According to DFT (r2SCAN), TiNb [P4/nmm] has a density of states N(E) averaged over approximately E$_F$ ± 0.2 eV of 1.565 states/eV per atom and a mean magnitude of the group velocity on the Fermi surface of 3.446 10⁵ m/s.
According to r2SCAN+SOC, the (110) surface of Ta2MoPd [P4/mmm] (11.4 Å film) (remark: doubtful) has a density of states N(E) averaged over approximately E$_F$ ± 0.2 eV of 0.700 states/eV per atom.